DFT results

V substituting for Mn (next to 4 Co and 4 Mn) in Mn2CoAl in F-43m (1 in 16) was studied in vdW-DF2 (remark: doubtful), where its net spin moment of the cell equals 14 μB and its largest spin moment on one atom equals 2.743 μB.

Within HSE12s+SOC, In2BiSe in C2/m is found to have a density of states within about 0.4 eV of the Fermi level of 0.330 states/eV per atom.

Within PBEsol, the neutral La_i defect in CaLaNi4Ge2 in No. 187 (32-atom cell) is found to have a density of states within about 0.4 eV of the Fermi level of 0.700 states/eV per atom.

Ta4Nb5Rh in No. 123 was studied in PBEsol, where its volume equals 17.2 Å³/atom.

the Ta3Al2C (001) surface in No. 213 (7.0 Å film) was studied in PBEsol, where its work function equals 4.14 eV.

Within OFR2, Ru2Rh in No. 164 is found to have a computed band gap of 0.00 eV.

Within r2SCAN, K2TiF5 in No. 71 is found to have a volume of 16.9 Å³/atom.

Within r2SCAN, Au7Ag3 in No. 12 is found to have an energy of formation of -0.06 eV/atom.

Within r2SCAN, the neutral Vac_Br defect in Na4BrI3 in No. 221 (32-atom cell) is found to have a net spin moment of the cell of 0.999 μB and a largest spin moment on one atom of 0.007 μB.

Within r2SCAN+SOC, Zr3In in No. 194 is found to have a density of states within about 0.4 eV of the Fermi level of 0.886 states/eV per atom.

A neutral Al vacancy in CaMgAl4 in F-43m (48-atom cell) was studied in r2SCAN+D3(BJ), where its density of states within about 0.4 eV of the Fermi level equals 0.478 states/eV per atom.

A neutral Cd-on-Te antisite (site 4 of 6) in BeCd3Zn2Te6 in P1 (24-atom cell, from the pure elements) was studied in PET-MAD-S 1.6 (machine-learned potential), where its defect formation energy equals 3.21 eV.